DFT results

crystal; system; method; remark; abs(E_vac(top face) − E_vac(bottom face)) [eV]
M-phase (P21/c) Hf0.5Zr0.5O2 (001) film with 6 layers of metal ions and vacuum on both sides; Hf and Zr in alternate planes, with 4 H2O taken up on each face per 27 Å² cell; PBEsol on r2SCAN+rVV10 geometries; "not checked against measurements; some molecules are loosely bound and turn easily; sensitive to the arrangement of H"; 0.16